When TaRe3Se6Te2 (space group P-6m2) is calculated with PET-OMat-S (machine-learned potential) (remark: doubtful: it includes the strain energy of another functional's geometry), the formation energy per atom is -0.14 eV atom⁻¹. When Al2CoSn (space group P63/mmc) is calculated with PBEsol, the formation energy per atom is -0.12 eV atom⁻¹. When HfNb2P (space group Cmcm) (under an applied pressure of 20 GPa) is calculated with BEEF-vdW, the volume per atom is 15.9 Å3/atom. When C4H9PO4Se (space group Pc) (under an applied pressure of 2 GPa) is calculated with HSE06+D3, the distance from Se to its farthest first-shell neighbor is 1.933 Å and the ΔV/V is -11.48 %. When Ga3AsTe3 (space group R3m) is calculated with HSEsol, the calculated band gap is 0.00 eV. We ran PBEsol+D3 on MgSnCl6 (space group R-3) and found that its volume per atom is 22.7 Å3/atom. We ran GW (G0W0@r²SCAN) on AlAsSSe3 (space group P1) (under uniaxial strain of +0.8% in the [010] direction) and found that its calculated Eg (direct) is 2.644 eV. When Fe2Co7Pd3 (space group Cm) is calculated with HSE06, the magnetic moment per atom is 1.73 μB per atom. When Ag2HgGeSOTe2 (space group P1) (+1% isotropic strain within the (001) plane) is calculated with r2SCAN (remark: doubtful: it relaxed to a cell whose proportions differ from the given one's by over 8%), the strain-induced change in total energy is 0.449 meV per atom and the direction-averaged in-plane stress σip (positive for tension) is 0.346 GPa. When SrYF5 (space group P4/mmm) is calculated with WC (remark: doubtful), the directional harmonic mean hole mass ⟨1/mh*⟩⁻¹ is 3.323 m_0. We ran WC on SnSe (space group P63/mmc) (remark: doubtful: it includes the strain energy of another functional's geometry) and found that its energy relative to the I4/mmm phase is 11.55 meV per atom. When γ-Ba4Ta2O9 (space group P63/m) (under uniaxial strain of -2.4% in the [1-100] direction) is calculated with r2SCAN, the strain-induced change in total energy is 3.369 meV per atom and the σ (uniaxial, tension positive) is -2.420 GPa.